DFT results

compound, symmetry, case, theory, remark, result
diamond-cubic Ge, -, "B–N defect pair (BGe–NGe), overall spin moment 0 μB when the defect charge is 0, 1 μB when it is -1", DD-r2SCAN, the pair isn't bound at some charges; such values missed their lab check, vertical emission energy if radiative (electron capture at charge 0) 0.16 eV; vertical photoionization energy (electron release from charge -1) 0.30 eV; vertical emission energy if radiative (hole capture at charge -1) 0.41 eV; vertical photoionization energy (hole release from charge 0) 0.54 eV
"(-111) surface of monoclinic ZrO2, hydroxylated with 2.3 terminal and 2.3 bridging OH plus 2.3 H2O per nm²", -, "reaction O-H* + Si2Cl6 → O-Si(SiCl3)Cl2* + HCl (first ligand exchange; SiCl3 = trichlorosilyl), simulation box cross-sectional area: 1.33 nm2", r2SCAN+rVV10, -, zero-point correction to the adsorption energy before reaction 0.01 eV
Mo, Im-3m, "ordered alloy with Re on 1 of 16 Mo sites, neutral Mo15Re cell of symmetry Pm-3m, in tension along [100], other stresses relaxed", r2SCAN meta-GGA, -, volume change (at 1% tensile strain) 0.5 %; volume change (at 2.5% tensile strain) 1.3 %; volume change (at 5% tensile strain) 2.5 %; volume change (at 7.5% tensile strain) 3.6 %; volume change (at 10% tensile strain) 4.5 %; volume change (at 12.5% tensile strain) 5.2 %
clean GaAs(110) surface after uptake of 4.4 O atoms/nm², -, "removal of one surface atom as GaO(g), periodic surface cell, 1.35 nm² in area", HSE06//r2SCAN+rVV10, "not checked against measurements; a rebuilt layer, which a real surface needn't reach; an upper bound", "removal energy (at the easiest site found, with any ligands taken from the surface) 6.33 eV"
rhombohedral indium gallium zinc oxide (ZnInGaO4), No. 160, "B substituting for Zn, orientationally averaged, ordered configuration, +1 charge state, without scattering by free carriers", PBEsol (partly with r2SCAN force constants) + T-matrix and Boltzmann transport, "the same calculation in r2SCAN missed its lab check on dopants that give free carriers; the defect's scattering is probably a little low; the real, disordered material conducts heat much less well", threshold defect concentration (lowering the lattice thermal conductivity at 300 K by 50%) 8e+20 cm⁻³
N5Ta4, I4/m, -, RPBE on rescaled r2SCAN geometries, -, formation energy -0.89 eV per atom
amorphous Ga-Zn-O with Ga:Zn = 5:1, -, "O atom (bonded to 3 Ga; 2.92 Å from the defect) at interstitial H (charge -1; as H on metal; nearest metals Ga at 1.7 Å, Zn at 1.7 Å, Ga at 3.0 Å, Ga at 3.1 Å and Ga at 3.2 Å)", r2SCAN meta-GGA, "not checked against measurements; a learned potential made the glass; usually not the lowest form at this charge; includes a lasting rearrangement of the glass; without the cell's charged background, about 0.2 eV higher per unit of positive charge; with the core hole its sign may differ", initial-state O 1s binding-energy shift (relative to its element's mean in the defect-free film) -0.06 eV; initial-state O 1s binding-energy shift (relative to the same atom without the defect) -0.13 eV
fcc Al Σ11 (113)[1-10] symmetric tilt GB with F at the boundary, -, "Al-site substitution, solute areal density 7.56 nm⁻²", r2SCAN meta-GGA, the solute changed the boundary's structure, "shortest F-Al distance 1.81 Å; expansion normal to the boundary, relative to the clean one -0.09 Å"